Compound & Symmetry & System & Method & Remark & Result \\
\hline
h-BN & P63/mmc & Sb on B's site, in the growth that favours it most & r2SCAN+rVV10 with HSE06 band edges & - & formation energy (E$_{F}$ = E$_{g}$/2) 4.78 eV \\
AgHg$_{2}$AlSe$_{4}$ & No. 121 & (001) surface, outermost layer half a layer of Hg, subsurface 2 Se & r2SCAN+rVV10 & - & theoretical surface electronic gap 0.43 eV \\
Hg$_{2}$Ge$_{2}$As$_{3}$P & No. 5 & (110) surface, outermost layer half a layer of As, subsurface Hg & r2SCAN+rVV10 & - & surface energy averaged over both terminations 0.67 J m⁻²; mean direction-averaged surface stress (tensile positive) 1.6 N/m \\
BiI$_{3}$ & No. 162 & Mg dopant on a Bi site (Mg$_{\mathrm{Bi}}$) & DD-RSH-CAM & further charges may be stable & trap level E$_{t}$ − E$_{v}$ (+/0) 0.61 eV; trap depth E$_{c}$ − E$_{t}$ (+/0) 2.67 eV; trap level E$_{t}$ − E$_{v}$ (0/-) 0.62 eV; trap depth E$_{c}$ − E$_{t}$ (0/-) 2.66 eV \\
InGaZnO4 & P2/m & vacancy of Zn next to a vacancy of Zn, an ordered alloy & hybrid DFT (HSE06) & v_Zn–v_Zn(0) can rearrange into a lower defect; v_Zn–v_Zn can rearrange into a lower defect; the host may rearrange around v_Zn(+1); a lower state of v_Zn(+1) may be missing & E$_{b}$ (Fermi level at the valence band maximum, energy cost of separating the pair) -0.59 eV \\
SrAl$_{2}$O(BO$_{3}$)$_{2}$ & No. 167 & (01$\bar{1}$8) surface, outermost layer O, subsurface Al & DFT (r2SCAN) & - & E$_{surf}$ 0.8 J m⁻² \\
wurtzite BeO & - & F-F pair (F$_{\mathrm{O}}$–F$_{\mathrm{O}}$) & DFT (r2SCAN) & - & trap level E$_{t}$ − E$_{v}$ (2+/0) 5.99 eV; trap level E$_{t}$ − E$_{v}$ (0/2-) 7.47 eV \\
Pt3CuAg2 & P-3m1 & (10-11) surface, ending in Ag over Pt and Ag & DFT (r2SCAN) & - & WF 4.8 eV \\
La3NS3 & Pnma & (100) surface, ending in LaS over S, from the bulk band edges & DFT (r2SCAN) & - & CBM depth below vacuum 3.2 eV \\
Ba$_{2}$Cu$_{2}$Cd$_{2}$S$_{5}$ & No. 12 & La dopant on a Ba site (La$_{\mathrm{Ba}}$), in the growth that favours it most & r2SCAN with HSE06 band edges & - & charge-state +1 formation energy (E$_{F}$ at the VB maximum) 0.10 eV \\
SrAl$_{3}$In & No. 139 & random-alloy phase & DFT (r2SCAN) & - & E$_{f}$ -0.3 eV atom⁻¹ \\
CaY$_{2}$O$_{4}$ & No. 63 & Mg dopant on an Y site (Mg$_{\mathrm{Y}}$) & r2SCAN with HSE06 band edges & - & unpaired-electron count n$_{unp}$ at a net charge of +2 1; unpaired-electron count n$_{unp}$ at a net charge of +1 0.00; unpaired-electron count n$_{unp}$ at a net charge of 0 1; unpaired-electron count n$_{unp}$ at a net charge of -1 0.00 \\